When the band of the antisymmetric Si-C stretch of CH3 bonded to Si (mixed with the rock of CH3 bonded to Si; 2 modes per cell) at the reacting site after the step O-H* + SiMe3Cl → O-SiMe3* + HCl on hydroxylated α-Al2O3(0001), with 15.3 bridging OH per nm² (1.4 nm² cell) is calculated with r2SCAN+rVV10 (remark: the product may have lower forms), the fraction of the band's vibrational character from the assigned motion is 65 %.